Computed values

gaseous GaCl3(PMe3)⁻, doublet, anion of: trichloro(trimethylphosphine)gallium
functional: ωB97X-D3(BJ)
Hirshfeld charge q(Ga): 0.14 e
Hirshfeld charge per Cl atom: -0.41 e
Hirshfeld charge on the trimethylphosphine ligand: 0.10 e
Hirshfeld atomic spin population of gallium: 0.58
Hirshfeld Nα − Nβ for each Cl atom: 0.13
Hirshfeld spin on the P(CH3)3 fragment: 0.02

wurtzite AlN with Ca on 16.7% of the cation sites and Hf on 16.7% of the cation sites, stress-free, one quasi-random Al32Ca8Hf8N48 cell, single domain
functional: r²SCAN+rVV10
clamped-ion term e33^(0): -0.50 C m⁻²
e33 (internal-strain contribution): 2.24 C m⁻²
unrelaxed-ion elastic constant C33: 373 GPa

gas-phase reaction MoOF4 + SiH(OSiH3)3 → MoO(Si(OSiH3)3)F3 + HF, second reactant: a molecular model of a hydride; surface modeled: silica
functional: transition-state theory with Eckart tunneling on r²SCAN-D4//ωB97X-D3(BJ)
remark: not checked against measurements; another of the model's groups binds in the highest saddle, which may lie too low
decadic logarithm of the reaction rate constant in cm³ per molecule per second at 100 °C in the high-pressure limit: -36.6
decadic logarithm of the reaction rate constant in cm³ per molecule per second at 200 °C in the high-pressure limit: -32.1
decadic logarithm of the reaction rate constant in cm³ per molecule per second at 300 °C in the high-pressure limit: -29.1
decadic logarithm of the reaction rate constant in cm³ per molecule per second at 400 °C in the high-pressure limit: -27.0

MoSi2(112) surface reaction cyclo[CH(SiH2)CHCHCHCH]* → cyclo[CH(SiH)CHCHCHCH]* + H* (tetragonal crystal structure, silicon termination)
functional: harmonic transition-state theory on optB88-vdW//rev-vdW-DF2
remark: the same calculation in rev-vdW-DF2 missed its lab check on barriers; the surface itself rearranges; the saddle has no imaginary mode on a rigid slab
200 °C forward rate constant, log10(k/s⁻¹): 7.7
300 °C forward rate constant, log10(k/s⁻¹): 8.7
400 °C forward rate constant, log10(k/s⁻¹): 9.5
log10 of the site-normalized backward rate constant in s⁻¹ at unit coverages, 300 °C: 7.5

non-crystalline Al2O3 carrying 7.2 OH per nm² of surface, C atom (in a molecule with no bond to the surface; bonded to 2 O and C) of intact adsorbed CF3COOH, adsorbate coverage of 0.90 per nm²
functional: HSE06 ΔSCF on r²SCAN+rVV10 geometries
remark: its lab check passed, but had no case like this; one small patch, and a learned potential made the glass; the surface is metastable, as it has a lower form; at best metastable, as a reacted form is lower; less sure, as electrons probably drifted into a level that the hole pulls down
C 1s binding energy (referenced to the vacuum level of the adsorbate-free surface, calibrated to one measured line): 294.99 eV

CoCp(CO)2 adsorbed on Si-terminated CoSi2(111) precovered with 16.1 Si per nm², supercell area of 1.49 nm²
functional: RPBE//rev-vdW-DF2
remark: the same calculation in rev-vdW-DF2 missed its lab check on clean surfaces
chemisorption or physisorption energy (negative if bound): 0.39 eV
shift in adsorption energy vs. the clean surface (positive if weaker): 0.34 eV

Sc/Nb co-substituted Pca2₁ Hf0.5Zr0.5O2 (Sc on 12.5% of cation sites, Nb on 12.5% of cation sites), at zero stress, one Hf12Zr12Sc4Nb4O64 SQS realization, spatially uniform switching, roles of polar and spacer layers exchanged
functional: r²SCAN+rVV10
mean anion–cation relative displacement: 0.574 Å
effective anion charge averaged over the switching path: -1.97 e

the aqueous reaction CH3COOH + Ge(OH)3(OSiH3) → Ge(OH)3(OC(O)(CH3)) + SiH3(OH), undissociated molecules at 1 mol/L in pure water, no explicit solvent
functional: ωB97M-V/SMD//B3LYP-D4
remark: checked against only a few measurements
reaction free energy at 25 °C: 12.0 kJ/mol
reaction electronic energy: 10.7 kJ/mol

HfO2/SiO2/Si(001), model's 24 O atoms bonded to two Si in the amorphous SiO2 on the channel's upper face in a stack
functional: PBEsol on HSE06 geometries
remark: atoms' shifts narrowly missed their lab check; one small model of the interface
mean O 1s binding energy shift in the initial-state approximation with respect to the average line position within the amorphous SiO2 on top of the channel: -0.01 eV
lowest O 1s binding energy shift in the initial-state approximation with respect to the average line position within the amorphous SiO2 on top of the channel: -0.23 eV
maximum O 1s BE shift without core-hole relaxation, w.r.t. the mean inside the a-SiO2 on the channel's top side: 0.40 eV

tetragonal (P42/nmc) Hf0.5Zr0.5O2 with Sn on 18.8% of the cation sites, stress-free, one quasi-random Hf13Zr13Sn6O64 cell
functional: DFT-HSE06
remark: not checked against measurements; the tetragonal cell is distorted, and is tetragonal only on average
⟨ε∞⟩: 4.43

unsupported 5-cation-layer ZrO2 (100) slab cleaved from the centrosymmetric orthorhombic Pbcn phase, pristine surface, indexed using lattice parameters 5.0, 5.6 and 5.2 Å
functional: r²SCAN+rVV10
remark: not checked against measurements; the Pbcn crystal isn't quite a minimum; it may have no barrier to the lower form; only metastable
ECoN in cation layer 1 from the surface (mean of both sides): 4.7
ECoN in cation layer 2 from the surface (mean of both sides): 6.2
ECoN in cation layer 3 from the surface (mean of both sides): 5.9

B(OH)2–OB(OH)2 + H2O (aqueous B–O cleavage, B2O3 cluster model), associative pathway in pure water, 3 extra explicit H2O
functional: ωB97M-V/SMD//B3LYP-D4
remark: this method missed its lab check
free energy of the pre-reaction complex with respect to the isolated reactants at 25 °C: 8.5 kJ/mol
Gibbs free energy change at 25 °C from the separated reactants to transition state 1 (B-O bond-forming step): 37.6 kJ/mol
free-energy difference at 25 °C (first intermediate, an adduct, minus separated reactants): 31.2 kJ/mol
second-intermediate free energy referenced to the free reactants (adduct, 25 °C): 47.7 kJ/mol
Int3 adduct free energy vs. free reactants (25 °C): 47.9 kJ/mol
G_rel of the 4th TS (B–O bond-breaking step, 25 °C, separated reactants as reference): 49.0 kJ/mol

gas-phase reaction BF3 + NH3 → BF2(NH2) + HF
functional: r²SCAN-D4//PBE0-D3(BJ)
remark: not checked against measurements
enthalpy change of the reaction at 298 K: 24.8 kJ/mol

a-InGaZnO (In:Ga:Zn = 2:1:1), O atom (bonded to 3 In and 1 Zn; 4.00 Å from the defect) at interstitial H (charge +1; as a hydroxyl; nearest metals In at 2.6 Å, In at 2.7 Å, In at 2.7 Å, Zn at 2.8 Å and Ga at 3.2 Å)
functional: DFT-r2SCAN
remark: not checked against measurements; a learned potential made the glass; without the cell's charged background, about 0.2 eV higher per unit of positive charge; with the core hole its sign may differ
initial-state ΔBE(O 1s) vs. the O mean in the defect-free film: 0.01 eV
initial-state O 1s core-level binding energy shift relative to the same atom in the defect-free structure: 0.18 eV

zinc blende ZnSe, Li interstitial
functional: DFT-HSE06
dNN(Li–Se) at q = +1: 2.44 Å

MoO(NH3)Cl2 adsorbate on the mixed molybdenum/nitrogen termination of beta-Mo2N(001)
functional: rev-vdW-DF2
remark: some starts fell apart, so it may be short-lived
shortest bond from adsorbate Mo to surface Mo: 2.44 Å
minimum adsorbate–surface Cl–Mo distance: 2.45 Å
minimum adsorbate–surface O–Mo distance: 1.96 Å
maximum Mo-Cl bond length within the adsorbate: 2.81 Å
internal Mo-N bond length of the adsorbate: 2.27 Å
internal N-H bond length of the adsorbate: 1.02 Å

thermal ALD of TiAl on Al-terminated γ-TiAl(110) from Ti(N(CH3)2)4, then Al(CH3CH(CH2)CH3)3, doses: 10 Pa for 2 s then 100 Pa for 10 s, with 5 s purges
functional: a mean-field microkinetic model on r²SCAN+rVV10//rev-vdW-DF2 (worse than guessing on published processes)
remark: this model missed its lab check; the model has no sink for the precursor's carbon, so any that stays limits growth; saturation is unsure, as dense layers rebuild the surface; the slab's lower magnetic state isn't used; no growth of TiAl, with solid AlN favoured; that may be false, as this functional puts deposition too far uphill; the co-reactant alone keeps depositing its own metal; not yet steady
net Al deposition per ALD cycle at 300 °C: 0.052 atoms/nm²
net Ti deposition per ALD cycle at 300 °C: 0.00 atoms/nm²
net Al deposition per ALD cycle at 400 °C: 0.039 atoms/nm²
net Ti deposition per ALD cycle at 400 °C: 0.00 atoms/nm²

a-SiC:H with 42 at.% H (modeled as Si40C44H60), reaction Si-C + NH3 → Si-NH2 + H-C of one molecule with one Si-C bond, at one 1.88 Å bond picked as typical, with the attacked Si bonded to 4 C, and the leaving C to 2 H and 2 Si at angles of 107°, 108° and 111° to the bond, with the molecule beside it, before it reacts
functional: r²SCAN+rVV10
remark: the glass is a bond-switching model
r(Si_attacked–C_leaving): 1.88 Å
internuclear distance r between the attacked silicon and the nitrogen of the attacking molecule: 5.02 Å
distance d(N–H) between the molecule's N and the H being transferred: 1.02 Å
distance of the transferred hydrogen atom from the leaving carbon atom: 3.09 Å

m-HfO2, Ru replacing Hf, net magnetization 0 μB (q = -2), 1 μB (q = -3)
functional: DD-r²SCAN
remark: one charge is never the lowest (negative U)
ΔQ (-2/-3): 12.82 amu^½ Å
ΔR_max between charge states -2 and -3: 1.19 Å

a random fcc Cu0.833Ni0.167 alloy
functional: DFT-r2SCAN
a-axis length: 3.555 Å
mean Cu-Cu bond distance: 2.518 Å
Cu-Ni bond length (average): 2.506 Å
mean Ni-Ni bond distance: 2.486 Å

the gas-phase dissociation Mg(CF3)Cl → MgCl + CF3
functional: PBE0-D3(BJ)//ωB97X-D3(BJ)
remark: not checked against measurements
BDE(0 K): 2.54 eV

protolytic equilibrium [SnCl3(OH)(H2O)2] ⇌ [SnCl3(OH)2(H2O)]⁻ + H⁺ in aqueous medium
functional: LC-ωPBE-D3(BJ)/SMD//B3LYP-D4 with no outer waters and a literature proton hydration energy
remark: the same calculation in ωB97M-V/SMD missed its lab check; the method's mean absolute error on like measurements is 4.1 log units
pK_a at 25 °C: 2.7

clean Mo(110) surface after uptake of 3.6 N atoms/nm², removal of one surface atom as Mo(g), 0.84 nm² supercell
functional: RPBE//r²SCAN+rVV10
remark: not checked against measurements; an upper bound
energy required for removal at the least strongly held site found, any ligands being taken from the surface: 6.67 eV

Ge in place of one Sc atom in the top plane of the Sc-terminated ScSi(010) surface, axes c < a < b
functional: RPBE on rescaled rev-vdW-DF2 geometries
remark: the same calculation in rev-vdW-DF2 missed its lab check on pure metals; run without spin, though it may be magnetic; reference state: run without spin, though it may be magnetic
solute segregation energy (zero at the corresponding site 4.8 Å deep, negative where this site is more stable): -1.19 eV

low-density amorphous InGaZnO4 (5.53 g/cm³), O atom (bonded to 2 In and 2 Ga; 3.97 Å from the defect) at interstitial H (charge +1; as a hydroxyl; nearest metals Ga at 2.3 Å, In at 2.8 Å, In at 2.9 Å, In at 3.2 Å and In at 3.3 Å)
functional: LAK on r²SCAN geometries
remark: such values missed their lab check; a learned potential made the glass
electric quadrupole coupling constant C_Q of the O-17 nucleus: 3.72 MHz

the gas-phase insertion TiF4 + SiH2 → Ti(SiH2F)F3
functional: ωB97X-D3(BJ)
distance in the product between the formerly bonded Ti and F atoms: 3.43 Å
Mayer bond order of the broken Ti-F bond in the product: 0.03
newly formed Ti–Si bond distance in the product: 2.55 Å
Mayer bond index for the Ti-Si bond formed in the product: 0.94
newly formed Si–F bond distance in the product: 1.61 Å
Mayer bond index for the Si-F bond formed in the product: 1.07

amorphous SiO2 with 4.1 OH per nm², reaction [C2H3O2]* + Mo(NMe2)4 → NMe2* + [C2H3O2]Mo(NMe2)3 (Mo(NMe2)4 = tetrakis(dimethylamido)molybdenum) at a full inhibitor layer of acetic acid (bound by AcOH + OH* → C2H3O2* + H2O; 3.4 per nm²), 1.45 nm² cell
functional: r²SCAN+rVV10
remark: an unconfirmed saddle; one patch of a glass that a learned potential made; the slab has a lower form
transition-state Bader charge of the reacting Si atom: 3.27 e
transition-state Bader charge of the reacting O atom: -1.34 e
transition-state Bader charge of the reacting Mo atom: 1.92 e
transition-state Bader charge of the reacting N atom: -1.48 e

bare Ru(0001) surface, reaction [C2H5O]* + Hf(MeCp)2Me(OMe) → Me* + [C2H5O]Hf(MeCp)2(OMe) (Hf(MeCp)2Me(OMe) = methoxo(methyl)bis(methylcyclopentadienyl)hafnium) at a full inhibitor layer of ethanol (bound by EtOH → C2H5O* + ½ H2; 5.7 per nm²), less one molecule per cell,, surface cell area 1.57 nm²
functional: rev-vdW-DF2//r²SCAN+rVV10
remark: not checked against measurements; an unconfirmed saddle
transition-state energy relative to the separated reactants: 1.06 eV
activation energy Ea referenced to the adsorbed state: 1.62 eV

antiparallel-stacked ZrSe2 bilayer (interlayer sliding, AbC AcB → AbC BaC), in-plane lattice strained -2% along both axes, site letters run upward, cations lowercase and anions uppercase
functional: rev-vdW-DF2
remark: not checked against measurements; rough, as the gap is nearly or fully closed
change in the electrostatic potential step (top vacuum minus bottom vacuum): -186.4 mV
switchable 2D polarisation (half the magnitude of the change in vertical dipole per unit area): 0.825 pC/m

amorphous In-Ga oxide (In:Ga = 3:1), O atom (of a hydroxyl; neighbours In at 2.13 Å (which has 6 O), Ga at 2.20 Å (5 O), In at 2.25 Å (5 O); H at 0.972 Å; 0.97 Å from the defect) at interstitial H (charge +1; as a hydroxyl; nearest metals In at 2.8 Å, Ga at 2.9 Å, In at 2.9 Å, In at 3.1 Å and In at 3.1 Å)
functional: HSE06 ΔSCF on r²SCAN geometries
remark: a learned potential made the glass; includes a lasting rearrangement of the glass; without the cell's charged background, about 0.2 eV higher per unit of positive charge
O 1s core-level binding energy shift relative to the O average in the defect-free film: 1.57 eV

the reaction SiHCl2* → SiHCl* + Cl* on Si-terminated Mo5Si3(110)
functional: optB88-vdW//rev-vdW-DF2
remark: not checked against measurements
ΔE of reaction with adsorbates at infinite separation: -0.24 eV

gas-phase reaction CH3CHCH2 → CH2CHCH2 + H
functional: a collision-limit estimate on r²SCAN-D4//PBE0-D3(BJ) with Lindemann falloff
remark: not checked against measurements
log10 of the upper limit to the rate constant in s⁻¹ at 300 °C in 100 Pa of N2: -14.5